According to PBEsol + Boltzmann transport, Si-terminated MnP-type NiSi(001) roughened by 0.5 monolayer of its own atoms on random lattice sites (avg. of 2 samples in a 103 Å² surface cell, top layer to next (Ni) layer 0.59 Å as cut) (remark: the same calculation in r2SCAN missed its lab check on pure metals; the bare face reconstructs in this cell) has a diffuseness 1 - p of electron scattering (share of drift momentum lost, 0 if specular) of 0.637, an added resistivity times thickness per surface of a thick film (averaged over current directions) of 11.05 μΩ cm nm, an added resistivity times thickness per surface of a thick film (current along [010]) of 15.54 μΩ cm nm and an added resistivity times thickness per surface of a thick film (current along [100]) of 6.54 μΩ cm nm.